First-principles data

- high-temperature hexagonal Al$_{2}$BaO$_{4}$, (10-10) slab: r²SCAN surface energy 1.35 J/m^2
- Mg3N2 (space group R-3c): r²SCAN ρ 2.80 g/cc, E$_{coh}$ per atom 3.81 eV atom⁻¹ [lab value: Mg3N2 (Ia-3): cohesive energy = 442.96 kcal/mol (enthalpy of atomisation at 298.15 K); Mg3N2 (cubic, Ia-3): density = 2.71 g/cm³ (298 K)]
- WHf$_{3}$N$_{6}$ (space group Pcca, orthorhombic): r²SCAN mean atomic volume 12.2 Å³ per atom
- Y3BO3N2 (space group P-6m2): r²SCAN modulus of elasticity in shear 44 GPa, E 118 GPa
- BaFeTe3 (space group C2): r²SCAN calculated energy gap 0.63 eV
- Re2MnB2 (space group P-3m1): r²SCAN largest atomic magnetic moment 3.41 Bohr magnetons, magnetization 0.00 T, Fermi-level spin polarization magnitude 0.00 %, ferromagnetic stabilization energy relative to the lowest competing magnetic order -48 meV per magnetic atom
- MgNiAs (space group Pnma), (210) surface, no spin: r²SCAN surface energy 0.81 J/m^2
- Hg$_{3}$Na$_{2}$Ge$_{2}$ (space group R-3m, rhombohedral), (11-20) slab: r²SCAN surface energy 0.25 J/m^2
- TaMn2Fe6 (space group I41/amd), (110) surface: r²SCAN WF 4.03 eV
- Fe$_{3}$Mn$_{3}$Si$_{2}$B (space group P-62m, hexagonal): r²SCAN mean atomic volume 11.2 Å³ per atom
- Nb$_{2}$MgN$_{4}$ (space group Cm, monoclinic): r²SCAN enthalpy of formation -1.12 eV atom⁻¹
- Ta$_{3}$TiC (space group Pmn2$_{1}$, orthorhombic): r²SCAN mean atomic volume 15.4 Å³ per atom